| Crystal | System | Method | Remark | Result |
|---|---|---|---|---|
| amorphous In-Ga-Zn oxide (In:Ga:Zn = 2:1:1) | In atom (bonded to 5 O at 2.05 to 2.26 Å) (the higher in coupling of 2 such), defect-free, quenched sample 3 | LAK on r2SCAN geometries | such values missed their lab check, which had only other elements; a learned potential made the glass | quadrupole coupling C_Q of ¹¹⁵In 184 MHz |
| reaction Ni(CH2CHCH2)(Cp)* → Ni(CH2CCH2)(Cp)* + H* on Ni-terminated δ-Ni2Si(100) (axes b < a < c) | - | harmonic transition-state theory on r2SCAN+rVV10//rev-vdW-DF2 | the same calculation in rev-vdW-DF2 missed its lab check on barriers; the barrier may be too low, as DFT didn't follow the whole path; DFT didn't follow the whole path | log10 of the forward rate constant in s⁻¹ (200 °C) -1.2; log10 of the forward rate constant in s⁻¹ (300 °C) 1.3; log10 of the forward rate constant in s⁻¹ (400 °C) 3.1; log10 of the backward rate constant in s⁻¹ (300 °C, per site at unit coverages) 3.5; log10 of the reaction probability per collision from the gas (300 °C) 0.0 |